formula & symmetry & functional & ε′(633 nm) & imaginary part of the dielectric constant at a wavelength of 633 nm \\
\hline
Ca$_{2}$Au$_{2}$Sn & P4/mbm, No. 127 & r²SCAN & -6.1 & 16 \\
BaLaZn$_{10}$ & Pmmm, No. 47 & r²SCAN & -2.3 & 31 \\